DFT results

Compound	Symmetry	System	Theory	Remark	Result	lab value
trigonal ordered W0.375Mo0.625N	P3m1	substitutional O on the N site (O(N)) (site 5 of 8), x_O = 4.17%	DFT (r2SCAN)	-	density of states within about 0.4 eV of the Fermi energy 0.389 states/eV per atom	-
rhombohedral ClNi3PSn2	R3m	-	DFT (PBEsol)	-	density of states within about 0.4 eV of the Fermi energy 0.499 states/eV per atom	-
Ti2CN	Cmmm	Sn substituting for Ti (site 1 of 4), 12.5% Sn	DFT (r2SCAN)	-	density of states within about 0.4 eV of the Fermi energy 0.303 states/eV per atom	-
cubic Pt	Fm-3m	-	DFT (PBEsol)	-	density of states within about 0.4 eV of the Fermi energy 1.494 states/eV per atom; unscreened plasma energy averaged over polarisation directions 8.875 eV; directionally averaged resistivity–mean free path product 3.455 10⁻¹⁶ Ω m²	plasma energy = 5.15 eV (fcc, optical)
trigonal N6Sc5Y	P-3m1	neutral N vacancy (V(N)) (site 2 of 3), periodic cell with 36 atoms	DFT (r2SCAN)	-	density of states within about 0.4 eV of the Fermi energy 0.101 states/eV per atom	-
orthorhombic ordered Zr0.5Ti0.5Si2	F222	neutral Si vacancy (V(Si)) (next to 9 Si, 2 Ti and 3 Zr), periodic cell with 36 atoms	DFT (r2SCAN)	-	density of states within about 0.4 eV of the Fermi energy 0.385 states/eV per atom	-
monoclinic B8Fe4Ni3Pd	Cm	-	DFT (r2SCAN)	doubtful	density of states within about 0.4 eV of the Fermi energy 0.357 states/eV per atom	-
WMoTe4	Pm	Bi substituting for Te (site 4 of 8), 1 in 16	PBE+D3(BJ)	doubtful: the k-mesh, or the interpolation on it, may be too coarse	density of states within about 0.4 eV of the Fermi energy 0.353 states/eV per atom	-
tetragonal LaP2Ru2	I4/mmm	-	DFT (PBEsol)	-	density of states within about 0.4 eV of the Fermi energy 0.501 states/eV per atom	-
trigonal GaIn2Te3	P-3m1	substitutional S on the Te site (S(Te)) (next to 6 In), 1 out of 12	DFT (r2SCAN)	-	density of states within about 0.4 eV of the Fermi energy 0.394 states/eV per atom	-
rhombohedral ordered Ta0.5Nb0.5C	R-3m	-	AM05	-	density of states within about 0.4 eV of the Fermi energy 0.333 states/eV per atom	-
rhombohedral CHf2N	R-3m	neutral Hf vacancy (V(Hf)), periodic cell with 52 atoms	DFT (r2SCAN)	-	density of states within about 0.4 eV of the Fermi energy 0.181 states/eV per atom	-
orthorhombic Nb2Si8TaZr	C222	-	DFT (PBE)	-	density of states within about 0.4 eV of the Fermi energy 0.302 states/eV per atom	-
cubic Cl6Tl2W	Fm-3m	-	r2SCAN+SOC	doubtful	density of states within about 0.4 eV of the Fermi energy 0.671 states/eV per atom	-
trigonal MoS2Se2Ta	P3m1	-	optB88-vdW	-	density of states within about 0.4 eV of the Fermi energy 0.358 states/eV per atom	-
tetragonal ordered Al0.25In0.75	I4/mmm	-	DFT (PBE)	doubtful	density of states within about 0.4 eV of the Fermi energy 0.425 states/eV per atom	-
tetragonal Au3Mo2Pt3	P4mm	-	DFT (PBE)	-	density of states within about 0.4 eV of the Fermi energy 1.560 states/eV per atom; isotropic shear modulus μ (Hill approximation) 25.09 GPa; E_VRH 72.27 GPa; elastic stiffness coefficient c11 244.6 GPa; elastic stiffness coefficient c12 198.4 GPa; elastic stiffness coefficient c13 177.1 GPa	-
Si3C	P3m1	neutral C-on-Si antisite (site 3 of 9), 36-atom cell	DFT (r2SCAN)	-	density of states within about 0.4 eV of the Fermi energy 0.172 states/eV per atom	-
Ta4NbC5	I4/mmm	-	DFT (PBE)	-	density of states within about 0.4 eV of the Fermi energy 0.329 states/eV per atom	-
hexagonal Al5Mo	P6322	substitutional Cd on the Al site (Cd(Al)) (site 2 of 3), 1 out of 30	DFT (LDA)	-	density of states within about 0.4 eV of the Fermi energy 0.249 states/eV per atom	-
C15 Ir2Sc	Fd-3m	neutral Sc vacancy (V(Sc)), periodic cell with 24 atoms	DFT (PBE)	-	density of states within about 0.4 eV of the Fermi energy 0.778 states/eV per atom	-
InNZr2 MAX phase	-	-	DFT (r2SCAN)	-	density of states within about 0.4 eV of the Fermi energy 0.392 states/eV per atom	-
cubic C3GeSi4	P-43m	substitutional P on the Si site (P(Si)), x_P = 6.25%	DFT (PBEsol)	-	density of states within about 0.4 eV of the Fermi energy 0.060 states/eV per atom	-
tetragonal ordered Si1.5Ge0.5C	I-4m2	substitutional P on the Ge site (P(Ge)), 1 out of 5	PBEsol+D3(BJ)	-	density of states within about 0.4 eV of the Fermi energy 0.137 states/eV per atom	-
hexagonal N3NbTa2	P-6	neutral Ta antisite on the Nb site (Ta(Nb)), periodic cell with 36 atoms	revPBE	-	density of states within about 0.4 eV of the Fermi energy 0.119 states/eV per atom	-
tetragonal Co2FeNi	P4/mmm	substitutional Zn on the Ni site (Zn(Ni)), x_Zn = 25%	RPBE	-	density of states within about 0.4 eV of the Fermi energy 0.896 states/eV per atom; spin polarization P close to the Fermi level -53.09 %; M_tot per cell 24.91 μB; largest atomic spin magnetic moment 2.668 μB	-
hexagonal CGeSiSn	P63mc	substitutional In on the Ge site (In(Ge)), 1 out of 8	DFT (PBEsol)	-	density of states within about 0.4 eV of the Fermi energy 0.136 states/eV per atom	-
MnFePdSi	F-43m	Pt substituting for Pd, 25% Pt	AM05	-	density of states within about 0.4 eV of the Fermi energy 0.503 states/eV per atom; spin polarization P close to the Fermi level 40.14 %; M_tot per cell 19.85 μB; largest atomic spin magnetic moment 3.108 μB	-
hexagonal ordered Ta0.5Nb0.5N	P-6	substitutional O on the N site (O(N)), 1 out of 18	DFT (PBEsol)	-	density of states within about 0.4 eV of the Fermi energy 0.167 states/eV per atom	-
rhombohedral Al4CuRu	R-3m	-	DFT (PBE)	doubtful: the average over energy may be far from the value at the Fermi level itself, and can even change the other way	density of states within about 0.4 eV of the Fermi energy 0.378 states/eV per atom	-
orthorhombic MoNb2S8W	Pmm2	neutral Mo antisite on the S site (Mo(S)) (site 2 of 4), periodic cell with 24 atoms	r2SCAN+rVV10	-	density of states within about 0.4 eV of the Fermi energy 0.445 states/eV per atom	-
orthorhombic MoS8TaW2	Pmm2	substitutional Cl on the S site (Cl(S)) (next to 2 Ta and 1 W), 1 out of 16	DFT (PBE)	-	density of states within about 0.4 eV of the Fermi energy 0.129 states/eV per atom	-